DFT results

Q: What does PBEsol give for Sn2Cu3Ni3 (space group Pmmm)?
A: The formation energy from the elements is -0.10 eV atom⁻¹.

Q: What does GFN1-xTB (tight binding) give for PbSiGe6 (space group I-4) (-2.25% biaxial strain in (110), no Poisson relaxation)?
A: The DOS near EF (about ±0.2 eV) is 0.046 states/eV per atom, the strain energy Es is 13.23 meV atom⁻¹ and the average in-plane stress (tensile positive) is -3.810 GPa.